Computed values

According to DFT-PBEsol, GaBiF₆ (space group R3̄) has a lowest optical phonon frequency at Γ (imaginary shown as negative) of 101.0 cm-1.
At the GAM level, SnV₂ (space group I4/mmm) (+2% biaxial strain parallel to (100)) shows a lowest optical phonon frequency at Γ (imaginary shown as negative) of 186.2 cm-1.
At the DFT-PBEsol level, weberite Sr₂Sb₂O₇ shows a lowest optical phonon frequency at Γ (imaginary shown as negative) of 57.44 cm-1.
At the DFT (r2SCAN) level, Zr₄Si₂CN (space group P3̄m1) (-2.25% biaxial (0001) strain at constant perpendicular cell length) shows a lowest optical phonon frequency at Γ (imaginary shown as negative) of 91.44 cm-1.
At the MACE-MPA-0 (machine-learned potential) level, Sn₄Ge₇Si (space group P3m1) (-3% biaxial strain parallel to (0001)) shows a lowest optical phonon frequency at Γ (imaginary shown as negative) of 27.85 cm-1.
At the DFT (r2SCAN) level, InGeSbI₆ (space group P312) shows a lowest optical phonon frequency at Γ (imaginary shown as negative) of 12.53 cm-1, an average high-frequency dielectric constant of 6.771 and a polarization-averaged long-wavelength refractive index of 2.602.
According to r²SCAN+D3(BJ), CuC₂N₃ (space group Cmcm) has a lowest optical phonon frequency at Γ (imaginary shown as negative) of 14.40 cm-1.
According to DFT-PBEsol, Ge4SSe3 (space group Pmmm) has a lowest optical phonon frequency at Γ (imaginary shown as negative) of -105.2 cm-1.
At the HSE12s level, Pd₂PtMg (space group P4/mmm) (+1% biaxial strain parallel to (001)) shows a lowest optical phonon frequency at Γ (imaginary shown as negative) of 116.0 cm-1.
According to PET-OMAD-S (machine-learned potential), Ta3NbAsSb3 (space group Cm) has a lowest optical phonon frequency at Γ (imaginary shown as negative) of 80.06 cm-1.
According to hybrid DFT (HSE06), Ga₂NiRhBa (space group I4̄m2) has a lowest optical phonon frequency at Γ (imaginary shown as negative) of 99.13 cm-1.
At the DFT-PBEsol level, SbSAt (space group P2₁/m) shows a lowest optical phonon frequency at Γ (imaginary shown as negative) of 38.59 cm-1.